{"formula": "AlCr5S8", "sg": "#216", "case": "at 300 kelvin", "xc": "DFT-r2SCAN", "median free path (heat carriers) [nm]": 170, "median speed (heat carriers) [km/s]": 3.3, "median lifetime (heat carriers) [ps]": 42}
{"formula": "Na3GaB4O9", "sg": "#11", "case": "at 300 kelvin", "xc": "DFT-r2SCAN", "median free path (heat carriers) [nm]": 27, "median speed (heat carriers) [km/s]": 3.2, "median lifetime (heat carriers) [ps]": 7.3}
{"formula": "r-BN", "sg": "R3m", "case": "at 600 K", "xc": "r2SCAN+rVV10", "median free path (heat carriers) [nm]": 32, "median speed (heat carriers) [km/s]": 11, "median lifetime (heat carriers) [ps]": 2.7}
{"formula": "ordered MoTe1.5Se0.5", "sg": "#187", "case": "at 300 kelvin", "xc": "r2SCAN+rVV10", "median free path (heat carriers) [nm]": 100, "median speed (heat carriers) [km/s]": 2.4, "median lifetime (heat carriers) [ps]": 39}
{"formula": "ZnMo2O4", "sg": "Fd-3m", "case": "at 300 K", "xc": "r2SCAN+U", "median free path (heat carriers) [nm]": 130, "median speed (heat carriers) [km/s]": 3.0, "median lifetime (heat carriers) [ps]": 36}
{"formula": "Sr2PdIrO6", "sg": "#12", "case": "at 300 kelvin", "xc": "DFT-r2SCAN", "median free path (heat carriers) [nm]": 42, "median speed (heat carriers) [km/s]": 2.8, "median lifetime (heat carriers) [ps]": 14}
{"formula": "Ir2Si", "sg": "#62", "case": "at 300 kelvin", "xc": "DFT-r2SCAN", "median free path (heat carriers) [nm]": 16, "median speed (heat carriers) [km/s]": 1.9, "median lifetime (heat carriers) [ps]": 10}
{"formula": "half-Heusler TiCoSb", "sg": "F-43m", "case": "at 300 K", "xc": "DFT-r2SCAN", "median free path (heat carriers) [nm]": 88, "median speed (heat carriers) [km/s]": 3.1, "median lifetime (heat carriers) [ps]": 25}
{"formula": "CsTmZnTe3", "sg": "#63", "case": "at 300 kelvin", "xc": "r2SCAN+rVV10", "median free path (heat carriers) [nm]": 17, "median speed (heat carriers) [km/s]": 1.4, "median lifetime (heat carriers) [ps]": 12}
{"formula": "CaGe2O5", "sg": "#2", "case": "at 600 kelvin", "xc": "DFT-r2SCAN", "median free path (heat carriers) [nm]": 12, "median speed (heat carriers) [km/s]": 3.7, "median lifetime (heat carriers) [ps]": 2.9}
{"formula": "Ba4CoRe2O12", "sg": "#166", "case": "at 300 kelvin", "xc": "r2SCAN+U", "median free path (heat carriers) [nm]": 18, "median speed (heat carriers) [km/s]": 2.3, "median lifetime (heat carriers) [ps]": 7.3}
{"formula": "Ba2CaSe3", "sg": "P-3m1", "case": "at 600 K", "xc": "r2SCAN+rVV10", "median free path (heat carriers) [nm]": 11, "median speed (heat carriers) [km/s]": 1.8, "median lifetime (heat carriers) [ps]": 6.0}
{"formula": "AgNiAuO4", "sg": "#74", "case": "at 300 kelvin", "xc": "r2SCAN+U", "median free path (heat carriers) [nm]": 17, "median speed (heat carriers) [km/s]": 1.9, "median lifetime (heat carriers) [ps]": 6.9}
{"formula": "kappa-Al2O3", "case": "at 300 kelvin", "xc": "DFT-r2SCAN", "median free path (heat carriers) [nm]": 34, "median speed (heat carriers) [km/s]": 5.1, "median lifetime (heat carriers) [ps]": 5.6}
{"formula": "BaGeP2", "sg": "I-42d", "case": "at 600 K", "xc": "r2SCAN+rVV10", "median free path (heat carriers) [nm]": 10, "median speed (heat carriers) [km/s]": 2.3, "median lifetime (heat carriers) [ps]": 4.4}
{"formula": "MnScAlS4", "sg": "#74", "case": "at 600 kelvin", "xc": "DFT-r2SCAN", "median free path (heat carriers) [nm]": 47, "median speed (heat carriers) [km/s]": 3.3, "median lifetime (heat carriers) [ps]": 12}
{"formula": "double perovskite NaGdMgWO6", "case": "at 600 kelvin", "xc": "DFT-r2SCAN", "median free path (heat carriers) [nm]": 23, "median speed (heat carriers) [km/s]": 2.9, "median lifetime (heat carriers) [ps]": 7.0}
{"formula": "BaAlGeH", "sg": "#156", "case": "at 300 kelvin", "xc": "DFT-r2SCAN", "median free path (heat carriers) [nm]": 46, "median speed (heat carriers) [km/s]": 2.2, "median lifetime (heat carriers) [ps]": 21}
{"formula": "Ba2P7I", "sg": "#11", "case": "at 300 kelvin", "xc": "r2SCAN+rVV10", "median free path (heat carriers) [nm]": 19, "median speed (heat carriers) [km/s]": 1.8, "median lifetime (heat carriers) [ps]": 10}
{"formula": "Ba3ZnO4", "sg": "#167", "case": "at 300 kelvin", "xc": "DFT-r2SCAN", "median free path (heat carriers) [nm]": 13, "median speed (heat carriers) [km/s]": 2.2, "median lifetime (heat carriers) [ps]": 5.7}
{"formula": "BaSrMgAsP", "sg": "#36", "case": "at 600 kelvin", "xc": "r2SCAN+rVV10", "median free path (heat carriers) [nm]": 18, "median speed (heat carriers) [km/s]": 2.2, "median lifetime (heat carriers) [ps]": 7.9}
{"formula": "CaAs2O6", "sg": "#193", "case": "at 300 kelvin", "xc": "DFT-r2SCAN", "median free path (heat carriers) [nm]": 54, "median speed (heat carriers) [km/s]": 4.0, "median lifetime (heat carriers) [ps]": 14}
{"formula": "ordered Ba0.5Ca0.5Ga2O4", "sg": "#44", "case": "at 300 kelvin", "xc": "DFT-r2SCAN", "median free path (heat carriers) [nm]": 23, "median speed (heat carriers) [km/s]": 2.6, "median lifetime (heat carriers) [ps]": 8.3}
{"formula": "Mg2MnN2", "sg": "#12", "case": "at 300 kelvin", "xc": "DFT-r2SCAN", "median free path (heat carriers) [nm]": 66, "median speed (heat carriers) [km/s]": 4.4, "median lifetime (heat carriers) [ps]": 15}